With DD-RSH-CAM, we obtain for a Ru substitutional on C in silicon carbodiimide nitride (Si2CN4) [Aea2] (remark: less sure for a partly filled d or f shell; the carriers may be the host's own; a charge may not be stable) a (2+/+) defect level above the top of the valence band of 0.60 eV, a (2+/+) defect level below the bottom of the conduction band of 6.86 eV, a (-/2-) defect level above the top of the valence band of 4.87 eV, a (-/2-) defect level below the bottom of the conduction band of 2.59 eV, a (2-/4-) defect level above the top of the valence band of 6.51 eV and a (2-/4-) defect level below the bottom of the conduction band of 0.94 eV.

With r2SCAN+rVV10, we obtain for the band of the antisymmetric C-H stretch of CH3 bonded to C (4 modes per cell) at the reacting site before the step ZnEt* → Zn* + Et* (earlier: ZnEt2 dissociates at its bond to Et) on clean Ru(0001) surface (supercell cross-section 1.0 nm²) (remark: not checked against measurements) an infrared intensity I⊥ (per cell, field perpendicular to the surface plane) of 24 km/mol.